Task: estimate the binary-encounter-Bethe (BEB) theory on Hartree-Fock orbitals with an ωB97M-V threshold result for gaseous Co(iPr-amd)2 (name: bis(N,N'-diisopropylacetamidinato)cobalt) (remark: not checked against measurements; its ionization threshold is unsure).
Answer: total electron-impact ionization cross section at 8 eV 0.0582 Å², total electron-impact ionization cross section at 10 eV 0.784 Å², total electron-impact ionization cross section at 12 eV 1.86 Å², total electron-impact ionization cross section at 15 eV 5.63 Å², total electron-impact ionization cross section at 20 eV 16.1 Å² and total electron-impact ionization cross section at 30 eV 32.4 Å²

Task: estimate the B3LYP-D4/C-PCM result for the second intermediate in the aqueous cleavage of the Si-C bond of SiF3-CH2OH (a cluster model of a low-k film, as made or after a plasma) by F⁻ (3 further explicit waters, etchant at 1 mol/L, associative path; at this point: adduct).
Answer: Si-C distance (bond to the leaving group) 1.928 Å, Si-O distance (new bond) 2.012 Å and angle between the new bond and the bond to the leaving group 89 degrees

Task: estimate the r2SCAN result for an O atom (bonded to 2 Ga and 1 Zn; 2.94 Å from the defect) at interstitial H (charge +1; as a hydroxyl; nearest metals Ga at 2.3 Å, Ga at 2.6 Å, In at 2.7 Å, Zn at 3.0 Å and Ga at 3.2 Å) in non-crystalline In–Ga–Zn oxide with [In]:[Ga]:[Zn] = 1:4:1 (remark: such values missed their lab check; a learned potential made the glass).
Answer: quadrupole coupling C_Q of ¹⁷O 6.25 MHz and field-gradient asymmetry η 0.16

Task: estimate the ωB97X-D3(BJ) result for the metathesis reaction MoO<sub>2</sub>Br<sub>2</sub> + In(CH<sub>3</sub>)<sub>3</sub> → MoO<sub>2</sub>(CH<sub>3</sub>)Br + In(CH<sub>3</sub>)<sub>2</sub>Br in the gas phase.
Answer: transition-state entropy at 298 K and 1 bar (relative to the separated reactants, singlet path) -194.4 J/(mol K) and zero-point contribution to the transition-state enthalpy (relative to the separated reactants, singlet path) 5.1 kJ/mol

Task: estimate the r2SCAN+rVV10//rev-vdW-DF2 result for the conversion of adsorbed CH<sub>3</sub>C(CH)(O)O and adsorbed oxygen into adsorbed CH<sub>3</sub>C(C)(O)O and adsorbed OH on Ir(100) (remark: the same calculation in rev-vdW-DF2 missed its lab check).
Answer: activation barrier from the separately adsorbed reactants 0.78 eV

Task: estimate the r2SCAN+rVV10 result for one N2 molecule in a-SiO_x with x = 1.75 (simulation cell: Si<sub>40</sub>O<sub>70</sub>) (at one cell's bottleneck, in a ring of 7 Si and 7 O atoms, centred 1.96 Å from the nearest atom of the undisturbed glass, closest contact N to O 2.54 Å, at the transition state) (remark: the glass is a bond-switching model).
Answer: Bader charge of the molecule -0.02 e, bond length in the molecule 1.113 Å, largest displacement of an atom of the glass 0.62 Å and strain energy of the glass 0.57 eV

Task: estimate the HSE06 result for a regular Si-Si bond with added 2 Cl near the interface of SiO2 on Si(001) (model 2) (1.9 Å into the Si from interface 1) (remark: one site in one model; the defect moves or rebonds away from this site; its rebonding leaves an atom further out short of a bond).
Answer: net spin moment (charge state +2) 0.00 μB

Task: estimate the RPBE//rev-vdW-DF2 result for dissociation of adsorbed AlHI<sub>2</sub> into AlI<sub>2</sub>* and H* on Al-terminated NiAl(100) (remark: this method puts whole depositions too far uphill; an adsorbate has partly split).
Answer: reaction energy (each species adsorbed separately) -0.07 eV

Q: What does HSE06 give for extra O atom at an interstitial site near the amorphous Al<sub>2</sub>O<sub>3</sub>/amorphous InGaZn<sub>4</sub>O<sub>7</sub> interface (4.4 Å into the amorphous Al2O3 from interface 1, bonded to 3 Al at charge +2, bonded to 4 Al at charge -2) (remark: one site in one model; the glass itself may hold the carrier; includes a wider rearrangement of the stack; the defect moves or rebonds away from this site; not converged with the cell's size; its depth differs with its charge; this method missed its lab check)?
A: The transition level above valence band of amorphous InGaZn4O7 (+2/+1) is 0.43 eV, the transition level below conduction band of amorphous InGaZn4O7 (+2/+1) is 2.04 eV, the transition level above valence band of amorphous Al2O3 (+2/+1) is 0.40 eV and the transition level below conduction band of amorphous Al2O3 (+2/+1) is 5.04 eV.

Q: What does r2SCAN give for an In atom (bonded to 6 O; to 4 O without the defect; 3.94 Å from the defect) at an O vacancy holding one H (charge +1; as H on metal; the missing O was bonded to 3 In; nearest metals In at 2.0 Å, In at 2.3 Å, In at 3.4 Å, In at 3.6 Å and In at 3.8 Å) in amorphous In-Zn oxide (In:Zn = 2:1) (remark: not checked against measurements; a learned potential made the glass; without the cell's charged background, about 0.2 eV higher per unit of positive charge; with the core hole its sign may differ)?
A: The initial-state In 1s binding-energy shift (relative to its element's mean in the defect-free film) is -0.13 eV and the initial-state In 1s binding-energy shift (relative to the same atom without the defect) is -0.29 eV.

Task: estimate the PBE0-D3(BJ)//ωB97X-D3(BJ) result for the gas-phase dissociative ionization e⁻ + Y(NH2)(OiPr)2 → Y(OiPr)2⁺ + NH2 + 2 e⁻ (remark: not checked against measurements).
Answer: thermochemical threshold energy at 0 K 9.18 eV

Task: estimate the RPBE-D3//r2SCAN+rVV10 result for HBr* on bixbyite Y<sub>2</sub>O<sub>3</sub>(111) fluorinated to 9.3 F per nm² (coverage 0.52 per nm², intact) (remark: not checked against measurements; partly dissociated, with a bond stretched by over 18%; one of several forms of this termination; at best metastable, as a reacted form is lower in r2SCAN+rVV10; a bond of the surface opens).
Answer: adsorption energy (negative if bound) -0.31 eV

Task: estimate the r2SCAN+rVV10 result for the band of the antisymmetric deformation of CH3 bonded to C (mixed with the scissor of CH2 bonded to C and Rh; the lower in wavenumber of 2 such; one mode per cell) at the reacting site after the step ZnEt2 → ZnEt* + Et* on bare Rh(111) (1.0 nm² cell) (remark: the product may have lower forms).
Answer: share of the named motion in the band 48 %

Task: estimate the RPBE//r2SCAN+rVV10 result for the reaction 2 N(surface) + 3/2 O2(g) → 3 O(surface) + N2(g) on initially bare GaN(10-10), after replacing 2 N by 3 O at 4.1 places per nm² (0.99 nm² cell) (remark: not checked against measurements).
Answer: mean reaction energy (from zero up to this coverage) -8.04 eV

Task: estimate the r2SCAN+rVV10 on rescaled PBEsol geometries result for the solute element Pt at the (100)-oriented free surface of Cu (space group No. 225) (unreconstructed, with the step along [011], on the vicinal (9 -1 1) surface with terraces 11.4 Å wide, one Pt per 7.6 Å of step) (remark: this method missed its lab check).
Answer: binding energy to the step (from its best terrace site to its best step site, positive if it gathers at steps) 0.24 eV, change in the step energy per length (on moving the Pt from the terrace to the step) -31 meV/Å, log10 of the ratio of its best step site's occupancy to its best terrace site's (dilute Boltzmann estimate at 25 °C) 4.0, log10 of the ratio of its best step site's occupancy to its best terrace site's (dilute Boltzmann estimate at 200 °C) 2.5 and log10 of the ratio of its best step site's occupancy to its best terrace site's (dilute Boltzmann estimate at 400 °C) 1.8

Q: What does r2SCAN+rVV10 give for the band of the antisymmetric N-C stretch of CH3 bonded to N (mixed with the rock of CH3 bonded to N; the lower in wavenumber of 2 such; one mode per cell) at the reacting site after the step O-SiMe3* + ZrCp(NMe2)3 → O-Zr(C5H5)(NMe2)2* + SiMe3(NMe2) (earlier: SiMe3(NMe2) binds at O-H and loses NMe2 as HNMe2) on SiO<sub>2</sub>(101) (α-cristobalite, 4.9 single silanols/nm²) (1.6 nm² cell) (remark: the product may have lower forms)?
A: The mean length of the stretching bonds is 1.460 Å, the Cartesian force constant between the bond's two atoms (along the bond) is 19.1 eV/Å² and the share of the named motion in the band is 53 %.

Task: estimate the rev-vdW-DF2//r2SCAN+rVV10 result for the reaction Si-H* + GaMe3 → Si-Me* + GaHMe2 (ligand's swap with surface hydrogen) on dimerized silicon (100)-(2×1) with one Si–H bond per dimer atom (1.18 nm² cell) (remark: not checked against measurements).
Answer: activation barrier (from the adsorbed state) 1.06 eV, transition-state energy (relative to the separated reactants) 0.62 eV, reverse barrier (from the adsorbed products) 1.11 eV and overall barrier (largest rise from any state to a later one, desorption included) 1.06 eV

Task: estimate the r2SCAN+rVV10 result for the reaction Ta-O + HCl → Ta-Cl + H-O of one molecule with one Ta-O bond in a-Ta<sub>2</sub>O<sub>5</sub> (at one 2.01 Å bond picked for a low transition state, with the attacked Ta bonded to 5 O, and the leaving O to 3 Ta at angles of 100° and 141° to the bond, with the molecule beside it, before it reacts) (remark: a learned potential made the glass).
Answer: Bader charge of the attacked Ta 2.92 e, Bader charge of the leaving O -1.26 e, Bader charge of the molecule's Cl -0.32 e and Bader charge of the transferred H 0.35 e

Q: What does r2SCAN on HSE06 geometries give for C on O's site next to C on O's site in monoclinic ZrO2 (space group P21/c) (charge -1, spin 1/2, on the O site with 4 Zr at a mean 2.21 Å and the O site with 3 Zr at a mean 2.09 Å, about C1 symmetry, nucleus: Zr with 6 O at 2.08 to 2.29 Å and 1 C at 2.38 Å, 3.72 Å from the atom with the most spin) (remark: hardly checked against measurements for such a metal; this charge is never the stable one; much of the isotropic part may be the PAW potential's error; the isotropic part is numerically unsure by about 3 MHz; the orbital term is left out, and may be large; the isotropic part lacks core polarization; in a test radical the isotropic part was over 25% off the all-electron value)?
A: The isotropic ⁹¹Zr hyperfine coupling a is 0.74 MHz.

Task: estimate the r2SCAN result for a substitutional Ir impurity (Ir<sub>C</sub>) in cubic diamond (C) (net spin 0 μB at charge +1 and 1 μB at charge 0) (remark: such values missed their lab check).
Answer: emission width at 0 K (electron capture at charge +1) 0.15 eV and emission width at 0 K (hole capture at charge 0) 0.23 eV

Task: estimate the r2SCAN+rVV10 result for Pb-site Ru (Ru<sub>Pb</sub>) in rock-salt PbSe (space group No. 225).
Answer: Bader charge of the Ru atom (defect charge +3) 0.77 e, Bader charge of the Ru atom (defect charge +2) 0.73 e, Bader charge of the Ru atom (defect charge +1) 0.65 e and Bader charge of the Ru atom (defect charge 0) 0.49 e

Q: What does r2SCAN+rVV10 with spin–orbit coupling give for Ta on Hf's site beside a vacancy of S in free-standing monolayer 1T-HfS2 (remark: depends on the cell's size; such values missed their lab check)?
A: The transition level above valence band (0/-1) is 1.82 eV, the transition level below conduction band (0/-1) is -0.25 eV, the transition level relative to the vacuum level (0/-1) is -4.82 eV, the transition level above valence band (-1/-2) is 2.38 eV, the transition level below conduction band (-1/-2) is -0.82 eV and the transition level relative to the vacuum level (-1/-2) is -4.26 eV.

Q: What does r2SCAN+rVV10 give for Hf<sub>0.5</sub>Zr<sub>0.5</sub>O<sub>2</sub>:(La,F) in the polar Pca2₁ phase, 3.12% cation-site La and 1.56% anion-site F (stress-free, one quasi-random Zr16Hf15LaO63F cell, uniform polarization reversal with oxygen crossing the cation planes, through Pbcm) (remark: not checked against measurements)?
A: The switching barrier is 142.0 meV per formula unit, the energy of the reversed state relative to the start, with the dopants left in place is 0.5 meV per formula unit and the spontaneous polarization (half the charge switched along c) is 66.4 μC/cm².

Task: estimate the r2SCAN+rVV10 result for the band of the Si-O stretch of OH bonded to Si (3 modes per cell) at the reacting site before the step O-H* + SiMe3(NMe2) → O-SiMe3* + HNMe2 on 4H-SiC(0001) slab with one OH adsorbed on every first-layer Si atom (1.0 nm² cell) (remark: not checked against measurements; an idealized termination).
Answer: infrared intensity (per cell, field normal to the surface) 100 km/mol

Task: estimate the ωB97M-V/C-PCM//B3LYP-D4 result for peracetic-acid-mediated oxidation of the Si-Si bond of SiF<sub>3</sub>-Si(SiH<sub>3</sub>)<sub>2</sub>GeH<sub>3</sub> (cluster model for SiGe) in water (3 further explicit waters, etchant at 1 mol/L, multistep oxidation) (remark: this method missed its lab check).
Answer: Gibbs energy barrier at 25 °C (largest rise from the reactants or any minimum reached first) 53.5 kJ/mol and log10 of the Eyring rate per bond in s⁻¹ (25 °C, 1 mol/L of etchant) 3.4

Task: estimate the HSE06 ΔSCF on r2SCAN geometries result for an In atom (with a share of the trapped electrons; neighbours O at 2.15, 2.26 and 2.31 Å; nearest metal Ga at 2.86 Å; 1.5 Å from the defect) at an O vacancy (charge 0; the missing O was bonded to 1 In and 2 Ga; nearest metals In at 1.5 Å, Ga at 1.9 Å, In at 3.2 Å, Ga at 3.2 Å and Ga at 3.4 Å) in amorphous In-Ga oxide (In:Ga = 2:1) (remark: not checked against measurements; a learned potential made the glass; includes a lasting rearrangement of the glass).
Answer: core-level In 3d binding-energy shift (relative to its element's mean in the defect-free film) -0.20 eV

Task: estimate the r2SCAN result for Cu at the Mo(110)/TaN(0001) coincidence interface with N-terminated WC-type TaN (substituting on the most open Mo site, one solute atom per 1.05 nm², matched at 15:14 surface cells, rotated by 0.4°, TaN strained by 1.4% and -0.7%) (remark: not checked against measurements; an idealized interface, with no sites tried inside the TaN).
Answer: segregation energy from a substitutional site in bulk Mo (negative if bound) -0.20 eV

Q: What does LAK on r2SCAN geometries give for an In atom (bonded to 6 O; 3.47 Å from the defect) at an O vacancy holding two H (charge 0; as two H on metals; the missing O was bonded to 1 In, 2 Ga and 1 Zn; nearest metals Ga at 1.7 Å, Zn at 1.8 Å, In at 2.2 Å, Ga at 3.1 Å and In at 3.7 Å) in non-crystalline In–Ga–Zn oxide with [In]:[Ga]:[Zn] = 2:1:1 (remark: such values missed their lab check, which had only other elements; a learned potential made the glass)?
A: The quadrupole coupling C_Q of ¹¹⁵In is 196 MHz.

Q: What does LAK on r2SCAN geometries give for an In atom (neighbours O at 2.07, 2.11, 2.12 and 2.29 Å; H at 2.40 Å; nearest metal Zn at 2.90 Å; 1.94 Å from the defect) at an O vacancy with one H 3.5 Å away (charge 0; as H on metal; the missing O was bonded to 2 In, 1 Ga and 1 Zn; the metals nearest to the vacant site are Zn at 1.9 Å, In at 1.9 Å, Zn at 2.7 Å, In at 2.7 Å and In at 3.5 Å) in non-crystalline In–Ga–Zn oxide with [In]:[Ga]:[Zn] = 4:1:1 (remark: a learned potential made the glass; it may ionize in a larger cell; this form is never the stable one in HSE06)?
A: The net s spin on the atom (in its PAW sphere) is 0.052 electrons, the net p spin on the atom (in its PAW sphere) is 0.047 electrons and the net d spin on the atom (in its PAW sphere) is 0.009 electrons.

Q: What does HSE06 give for the O–O complex (O<sub>i</sub>–O<sub>i</sub>) in hexagonal La<sub>2</sub>O<sub>3</sub> (charge -1, spin 1/2, about C1 symmetry, nucleus: O with 6 O at 2.41 to 2.65 Å and 6 La at 2.53 to 2.72 Å, part of the defect and with the most spin) (remark: this charge is never the stable one)?
A: The isotropic ¹⁷O hyperfine coupling a is -40.8 MHz, the axial ¹⁷O hyperfine coupling b (A∥ = a + 2b) is -116 MHz, the quadrupole coupling eQVzz/h of ¹⁷O is -13.7 MHz, the field-gradient asymmetry η is 0.10, the net spin on the atom (in its Voronoi cell) is 0.759 electrons and the net s spin on the atom (in its PAW sphere) is 0.011 electrons.

Task: estimate the r2SCAN on HSE06 geometries result for an oxygen–silicon divacancy (V<sub>O</sub>–V<sub>Si</sub>) in zircon-type O<sub>4</sub>SiZr (charge -1, spin 1/2, about C1 symmetry, nucleus: Si with 4 O at 1.62 to 1.63 Å, 5.49 Å from the atom with the most spin) (remark: this charge is never the stable one; the isotropic part lacks core polarization).
Answer: isotropic ²⁹Si hyperfine coupling a -0.76 MHz and axial ²⁹Si hyperfine coupling b (A∥ = a + 2b) -0.20 MHz

Q: What does ωB97M-V/C-PCM//B3LYP-D4 give for the SiF<sub>3</sub>-NHSiH<sub>3</sub> + HF reaction in water (Si–N bond breaking, silicon nitride cluster model) (1 further explicit water, etchant at 1 mol/L, associative path) (remark: this method missed its lab check)?
A: The Gibbs energy of the third intermediate relative to the separated reactants (adduct, 25 °C) is -37.0 kJ/mol and the Gibbs energy of the product complex relative to the separated reactants (25 °C) is -61.4 kJ/mol.